Calculated properties

rocksalt strontium monotelluride
functional: r2SCAN+rVV10
B_0: 37 GPa
observed: bulk modulus 40 GPa

CsZnP (space group P63/mmc)
functional: r²SCAN
B_0: 38 GPa

Zr4C3O (space group Cmmm, #65)
functional: r²SCAN
B_0: 227 GPa

Tb5Ru2Te2 (space group Cmcm)
functional: r²SCAN
B_0: 62 GPa

Ca3Al2Si3O12 garnet
functional: r2SCAN+rVV10
B_0: 175 GPa
observed: bulk modulus 172 GPa (grossular, 298 K)

strontium silver phosphide SrAgP (space group P63/mmc, #194)
functional: r²SCAN
B_0: 62 GPa

NiTeO4 (space group P2/c, #13)
functional: r2SCAN+U
B_0: 165 GPa

Y-Ta-Ru compound YTa2Ru3 (space group P-3m1, #164)
functional: r²SCAN
B_0: 188 GPa

rhombohedral elemental bismuth (space group R-3m, #166)
functional: r2SCAN+D4
B_0: 32 GPa
observed: bulk modulus 31.3 GPa (293 K)

cadmium zinc sulfide Cd3ZnS4 (space group P-43m, #215)
functional: r2SCAN+rVV10
B_0: 67 GPa

Mn-Co-In compound MnCo2In4 (space group P4/mmm, #123)
functional: r²SCAN
B_0: 83 GPa

Nb3SiN (space group Cmcm, #63)
functional: r²SCAN
B_0: 240 GPa

Ag2HgSnTe2S2 (space group C2, #5)
functional: r2SCAN+rVV10
B_0: 43 GPa

Zr-Rh-Bi compound Zr6RhBi2 (space group P-62m, #189)
functional: r²SCAN
B_0: 115 GPa

Sc-Pt-Ga compound Sc4PtGa3 (space group Pmm2, #25)
functional: r²SCAN
B_0: 92 GPa

Zr5Si3N (space group P63/mcm, #193)
functional: r²SCAN
B_0: 158 GPa